amorphous InZnO_x (In/Zn = 1/3), Zn atom (with a share of the trapped electrons; neighbours O at 1.93 and 1.97 Å; nearest metal Zn at 2.37 Å; 1.53 Å from the defect) at an O vacancy with one H 3.2 Å away (charge -1; as H on metal; the missing O was bonded to 4 Zn; the metals nearest to the vacant site are Zn at 1.5 Å, Zn at 1.6 Å, Zn at 2.0 Å, Zn at 2.7 Å and Zn at 3.2 Å) by LAK ΔSCF on r2SCAN geometries (remark: not checked against measurements; a learned potential made the glass; it may ionize in a larger cell; metals trap two of the electrons, and in HSE06 such forms are almost never as stable as charge +1; without the cell's charged background, about 0.2 eV higher per unit of positive charge) -> core-level Zn 2p binding-energy shift (relative to its element's mean in the defect-free film) 0.17 eV
underdense amorphous InGaZnO4 of density 4.75 g/cm³, Zn atom (with a share of the trapped electrons; neighbours O at 1.97, 2.06 and 2.10 Å; nearest metal Ga at 2.45 Å; 2.72 Å from the defect) at interstitial H (charge -1; as a hydroxyl; nearest metals Zn at 2.6 Å, Zn at 2.7 Å, In at 3.0 Å, Ga at 3.5 Å and In at 3.8 Å) by LAK ΔSCF on r2SCAN geometries (remark: not checked against measurements; a learned potential made the glass; the structure isn't a minimum in HSE06; metals trap two of the electrons, and in HSE06 such forms are almost never as stable as charge +1; includes a lasting rearrangement of the glass; without the cell's charged background, about 0.2 eV higher per unit of positive charge) -> core-level Zn 2p binding-energy shift (relative to its element's mean in the defect-free film) -0.04 eV
amorphous GaZnO_x (Ga/Zn = 1/1), Zn atom (with a share of the trapped electrons; neighbours O at 2.00, 2.08 and 2.24 Å; nearest metal Zn at 2.42 Å; 2.84 Å from the defect) at an O vacancy holding one H (charge -1; as H on metal; the missing O was bonded to 1 Ga and 2 Zn; nearest metals Ga at 1.7 Å, Zn at 2.0 Å, Zn at 2.3 Å, Zn at 2.8 Å and Ga at 3.6 Å) by r2SCAN ΔSCF (remark: not checked against measurements; a learned potential made the glass; it may ionize in a larger cell; metals trap two of the electrons; without the cell's charged background, about 0.2 eV higher per unit of positive charge) -> core-level Zn 2p binding-energy shift (relative to its element's mean in the defect-free film) -0.21 eV
amorphous multicomponent oxide with In, Ga and Zn cations in a mole ratio of 3:1:1, Zn atom (neighbours O at 1.89, 1.94, 1.96 and 2.06 Å; nearest metal In at 2.97 Å; 2.29 Å from the defect) at interstitial H (charge +1; as a hydroxyl; nearest metals Zn at 2.3 Å, Zn at 2.5 Å, In at 2.6 Å, In at 2.8 Å and In at 2.8 Å) by LAK ΔSCF on r2SCAN geometries (remark: not checked against measurements; a learned potential made the glass; includes a lasting rearrangement of the glass; without the cell's charged background, about 0.2 eV higher per unit of positive charge) -> core-level Zn 2p binding-energy shift (relative to its element's mean in the defect-free film) 0.22 eV
amorphous multicomponent oxide with In, Ga and Zn cations in a mole ratio of 1:1:4, Zn atom (with a share of the trapped electrons; neighbours O at 2.03, 2.03 and 2.04 Å; nearest metal Zn at 2.67 Å; 1.66 Å from the defect) at an O vacancy with one H 3.4 Å away (charge -1; as H on metal; the missing O was bonded to 1 Ga and 2 Zn; the metals nearest to the vacant site are Zn at 1.6 Å, Zn at 1.7 Å, Zn at 2.1 Å, Zn at 2.2 Å and Zn at 3.3 Å) by LAK ΔSCF on r2SCAN geometries (remark: not checked against measurements; a learned potential made the glass; it may ionize in a larger cell; metals trap two of the electrons, and in HSE06 such forms are almost never as stable as charge +1; includes a lasting rearrangement of the glass; without the cell's charged background, about 0.2 eV higher per unit of positive charge) -> core-level Zn 2p binding-energy shift (relative to its element's mean in the defect-free film) -0.03 eV
amorphous multicomponent oxide with In, Ga and Zn cations in a mole ratio of 1:4:1, Zn atom (neighbours O at 1.88, 2.03, 2.03 and 2.15 Å; nearest metal Ga at 2.82 Å; 2.36 Å from the defect) at an O vacancy (charge +2; the missing O was bonded to 1 Ga and 2 Zn; nearest metals Ga at 2.2 Å, Zn at 2.4 Å, Zn at 2.6 Å, Ga at 3.2 Å and Ga at 3.5 Å) by LAK ΔSCF on r2SCAN geometries (remark: not checked against measurements; a learned potential made the glass; includes a lasting rearrangement of the glass; without the cell's charged background, about 0.2 eV higher per unit of positive charge) -> core-level Zn 2p binding-energy shift (relative to its element's mean in the defect-free film) 1.04 eV
amorphous In-Ga-Zn oxide (In:Ga:Zn = 1:3:2), metal with a share of the trapped electrons at an O vacancy holding one H (charge -1; with two electrons trapped on metals) by r2SCAN ΔSCF (remark: not checked against measurements; a learned potential made the glass; without the cell's charged background, about 0.2 eV higher per unit of positive charge; some sites may ionize in a larger cell; some sites include a lasting rearrangement of the glass; most sites are probably less stable than at charge +1) -> core-level Zn 2p binding-energy shift (relative to its element's mean in the defect-free film, lowest of 11 sites where that is Zn) -0.83 eV, core-level Zn 2p binding-energy shift (relative to its element's mean in the defect-free film, highest of 11 sites where that is Zn) 0.41 eV, core-level Zn 2p binding-energy shift (relative to its element's mean in the defect-free film, mean over the 3 sites where it's bonded to 2 O) 0.38 eV, core-level Zn 2p binding-energy shift (relative to its element's mean in the defect-free film, mean over the 8 sites where it's bonded to 3 O) -0.34 eV
amorphous GaZnO_x (Ga/Zn = 2/1), Zn atom (neighbours O at 1.92, 1.96, 1.98 and 2.11 Å; nearest metal Ga at 2.69 Å; 3.39 Å from the defect) at interstitial H (charge +1; as a hydroxyl; nearest metals Ga at 2.5 Å, Zn at 2.6 Å, Ga at 3.2 Å, Zn at 3.3 Å and Ga at 3.3 Å) by HSE06 ΔSCF on r2SCAN geometries (remark: not checked against measurements; a learned potential made the glass; includes a lasting rearrangement of the glass; without the cell's charged background, about 0.2 eV higher per unit of positive charge) -> core-level Zn 2p binding-energy shift (relative to its element's mean in the defect-free film) 0.08 eV
amorphous multicomponent oxide with In, Ga and Zn cations in a mole ratio of 5:1:6, Zn atom (neighbours O at 2.00, 2.01, 2.09 and 2.21 Å; H at 1.71 Å; nearest metal Zn at 2.85 Å; 1.71 Å from the defect) at interstitial H (charge -1; as H on metal; nearest metals Zn at 1.7 Å, In at 1.9 Å, Zn at 2.2 Å, Zn at 3.3 Å and Zn at 3.3 Å) by LAK ΔSCF on r2SCAN geometries (remark: not checked against measurements; a learned potential made the glass; usually not the lowest form at this charge; without the cell's charged background, about 0.2 eV higher per unit of positive charge) -> core-level Zn 2p binding-energy shift (relative to its element's mean in the defect-free film) 0.02 eV
all-amorphous Al2O3-on-InGaZnO4 stack, Zn atom (bonded to 3 O at 1.83 to 2.08 Å and 1 N at 2.02 Å; bonded to the added N; 0.2 Å into the amorphous InGaZnO4 from the interface) at N on O's site with added H (charge 0; 0.7 Å into the amorphous InGaZnO4 from the interface) in a stack by r2SCAN ΔSCF on HSE06 geometries (remark: atoms' shifts narrowly missed their lab check; one small model of the interface; includes a wider rearrangement of the stack) -> core-level Zn 2p binding-energy shift (relative to the same atom without the defect) 0.46 eV
amorphous multicomponent oxide with In, Ga and Zn cations in a mole ratio of 3:1:2, Zn atom (neighbours O at 1.91, 1.98 and 2.00 Å; H at 1.67 Å; nearest metal Zn at 2.86 Å; 1.67 Å from the defect) at an O vacancy holding one H (charge -1; as H on metal; the missing O was bonded to 1 In and 2 Zn; nearest metals Zn at 1.8 Å, In at 1.9 Å, Zn at 1.9 Å, In at 3.1 Å and Ga at 3.5 Å) by HSE06 ΔSCF on r2SCAN geometries (remark: not checked against measurements; a learned potential made the glass; it may ionize in a larger cell; metals trap two of the electrons, and in HSE06 such forms are almost never as stable as charge +1; without the cell's charged background, about 0.2 eV higher per unit of positive charge) -> core-level Zn 2p binding-energy shift (relative to its element's mean in the defect-free film) -0.05 eV
amorphous multicomponent oxide with In, Ga and Zn cations in a mole ratio of 4:2:3, nearest metal to an H on metal at interstitial H (charge -1) by r2SCAN ΔSCF (remark: not checked against measurements; a learned potential made the glass; without the cell's charged background, about 0.2 eV higher per unit of positive charge; some sites include a lasting rearrangement of the glass; most sites probably have a lower form) -> core-level Zn 2p binding-energy shift (relative to its element's mean in the defect-free film, mean over 8 sites where that is Zn) -0.01 eV
amorphous In-Ga-Zn oxide (In:Ga:Zn = 1:3:6), Zn atom (neighbours O at 1.93, 2.01 and 2.09 Å; H at 1.63 Å; nearest metal In at 3.14 Å; 1.63 Å from the defect) at an O vacancy holding one H (charge -1; as H on metal; the missing O was bonded to 4 Zn; nearest metals Zn at 1.6 Å, Zn at 1.8 Å, Zn at 1.8 Å, Zn at 2.3 Å and Zn at 3.1 Å) by r2SCAN ΔSCF (remark: not checked against measurements; a learned potential made the glass; metals trap two of the electrons, and in HSE06 such forms are almost never as stable as charge +1; without the cell's charged background, about 0.2 eV higher per unit of positive charge) -> core-level Zn 2p binding-energy shift (relative to its element's mean in the defect-free film) -0.05 eV
all-amorphous Al2O3-on-InGaZn4O7 stack, Zn atom (bonded to 3 O at 1.97 to 2.16 Å and 1 Zn at 2.81 Å; 1.8 Å from the defect's centre; 2.9 Å into the amorphous InGaZn4O7 from the interface) at an O vacancy (charge 0; 2.2 Å into the amorphous InGaZn4O7 from the interface) in a stack by r2SCAN ΔSCF on HSE06 geometries (remark: atoms' shifts narrowly missed their lab check; one small model of the interface) -> core-level Zn 2p binding-energy shift (relative to the same atom without the defect) 0.14 eV
amorphous Ga-Zn oxide (Ga:Zn = 1:2), Zn atom (with a share of the trapped electrons; neighbours O at 1.95, 1.95 and 2.02 Å; nearest metal Ga at 2.51 Å; 1.42 Å from the defect) at an O vacancy (charge 0; the missing O was bonded to 1 Ga and 3 Zn; nearest metals Zn at 1.4 Å, Ga at 1.7 Å, Zn at 1.9 Å, Zn at 2.4 Å and Zn at 3.4 Å) by LAK ΔSCF on r2SCAN geometries (remark: not checked against measurements; a learned potential made the glass) -> core-level Zn 2p binding-energy shift (relative to its element's mean in the defect-free film) -0.41 eV
zinc-blende GaAs (F-43m), As on Ga's site next to Zn on Ga's site, charge -1, atom: Zn with 4 As at 2.43 to 2.46 Å, part of the defect by HSE06 ΔSCF on r2SCAN geometries (remark: such values missed their lab check, which had only other elements; one k-point can split like atoms by about 0.3 eV) -> core-level Zn 2p binding-energy shift (relative to Zn on Ga's site at charge -1) 0.09 eV